Ca$_{2}$CrSbO$_{6}$ in P2$_{1}$/m, monoclinic by r2SCAN+U => largest altermagnetic splitting 0.05 eV, mean altermagnetic splitting 0.008 eV, lead of the best altermagnetic order over the best other 1.1 meV per magnetic atom
LiCoCrF6 in P42nm by r2SCAN+U => largest altermagnetic splitting 0.13 eV, mean altermagnetic splitting 0.027 eV, lead of the best altermagnetic order over the best other 0.1 meV per magnetic atom
CuFeCl$_{4}$ in P-42c, tetragonal by r2SCAN+U => largest altermagnetic splitting 0.17 eV, mean altermagnetic splitting 0.033 eV, lead of the best altermagnetic order over the best other 0.2 meV per magnetic atom
calcite-type FeBO$_{3}$ in R-3c, rhombohedral by DFT (r2SCAN) => largest altermagnetic splitting 0.39 eV, mean altermagnetic splitting 0.067 eV, lead of the best altermagnetic order over the best other 53.3 meV per magnetic atom
LiMnBr$_{3}$ in R3c, rhombohedral by r2SCAN+U+rVV10 => largest altermagnetic splitting 0.20 eV, lead of the best altermagnetic order over the best other 7.2 meV per magnetic atom
LiOsO$_{3}$ in R-3c, rhombohedral by DFT (r2SCAN) => largest altermagnetic splitting 0.28 eV, mean altermagnetic splitting 0.058 eV, lead of the best altermagnetic order over the best other 115.8 meV per magnetic atom
AlV$_{2}$O$_{5}$ in Fdd2, orthorhombic by r2SCAN+U => largest altermagnetic splitting 0.57 eV, mean altermagnetic splitting 0.124 eV, lead of the best altermagnetic order over the best other 0.6 meV per magnetic atom
OsO$_{2}$F in C2, monoclinic by r2SCAN+rVV10 => largest altermagnetic splitting 0.29 eV, mean altermagnetic splitting 0.062 eV, lead of the best altermagnetic order over the best other 79.7 meV per magnetic atom
Na2ZnCoO4 in Pc by DFT (r2SCAN) => largest altermagnetic splitting 0.11 eV, mean altermagnetic splitting 0.019 eV, lead of the best altermagnetic order over the best other 6.2 meV per magnetic atom
CuMnF6 in Imma by DFT (r2SCAN) => largest altermagnetic splitting 0.35 eV, mean altermagnetic splitting 0.061 eV, lead of the best altermagnetic order over the best other 0.4 meV per magnetic atom
Fe$_{2}$S$_{3}$ in Cmc2$_{1}$, orthorhombic by DFT (r2SCAN) => largest altermagnetic splitting 0.18 eV, mean altermagnetic splitting 0.034 eV, lead of the best altermagnetic order over the best other 9.4 meV per magnetic atom
double perovskite Sr$_{2}$CaIrO$_{6}$ by DFT (r2SCAN) => largest altermagnetic splitting 0.10 eV, mean altermagnetic splitting 0.016 eV, lead of the best altermagnetic order over the best other 0.2 meV per magnetic atom
TlMnCl$_{3}$ in Pnma, orthorhombic by r2SCAN+U+rVV10 => largest altermagnetic splitting 0.13 eV, mean altermagnetic splitting 0.012 eV, lead of the best altermagnetic order over the best other 5.4 meV per magnetic atom
CoF$_{3}$ in I4$_{1}$/amd, tetragonal by r2SCAN+U => largest altermagnetic splitting 0.33 eV, mean altermagnetic splitting 0.045 eV, lead of the best altermagnetic order over the best other 11.5 meV per magnetic atom
CrSbO4 in I41md by r2SCAN+U => largest altermagnetic splitting 0.40 eV, mean altermagnetic splitting 0.073 eV, lead of the best altermagnetic order over the best other 3.1 meV per magnetic atom
MnSnN$_{2}$ in Pna2$_{1}$, orthorhombic by r2SCAN+rVV10 => largest altermagnetic splitting 0.13 eV, mean altermagnetic splitting 0.019 eV, lead of the best altermagnetic order over the best other 28.0 meV per magnetic atom
MgMnS$_{2}$ in P222$_{1}$, orthorhombic by DFT (r2SCAN) => largest altermagnetic splitting 0.42 eV, mean altermagnetic splitting 0.094 eV, lead of the best altermagnetic order over the best other 8.9 meV per magnetic atom
Co2CrBr6 in Pnnm by r2SCAN+U+rVV10 => largest altermagnetic splitting 0.33 eV, mean altermagnetic splitting 0.107 eV, lead of the best altermagnetic order over the best other 10.7 meV per magnetic atom
Zn$_{4}$Ni$_{3}$O$_{8}$ in I4/mmm, tetragonal by r2SCAN+U => largest altermagnetic splitting 0.30 eV, mean altermagnetic splitting 0.018 eV, lead of the best altermagnetic order over the best other 28.6 meV per magnetic atom
Mn2CrBr6 in Pnnm by r2SCAN+U+rVV10 => largest altermagnetic splitting 0.30 eV, mean altermagnetic splitting 0.094 eV, lead of the best altermagnetic order over the best other 6.5 meV per magnetic atom
perovskite ScCrO$_{3}$ by r2SCAN+rVV10 => largest altermagnetic splitting 0.16 eV, mean altermagnetic splitting 0.018 eV, lead of the best altermagnetic order over the best other 1.1 meV per magnetic atom
Mn$_{3}$(BO$_{3}$)$_{2}$ in Pnnm, orthorhombic by r2SCAN+U => largest altermagnetic splitting 0.18 eV, mean altermagnetic splitting 0.035 eV, lead of the best altermagnetic order over the best other 0.3 meV per magnetic atom
KFeO$_{2}$ in I-42d, tetragonal by r2SCAN+U => largest altermagnetic splitting 0.14 eV, lead of the best altermagnetic order over the best other 69.1 meV per magnetic atom
K$_{3}$CuMn$_{2}$Te$_{4}$ in Cm, monoclinic by DFT (r2SCAN) => largest altermagnetic splitting 0.42 eV, mean altermagnetic splitting 0.078 eV, lead of the best altermagnetic order over the best other 0.3 meV per magnetic atom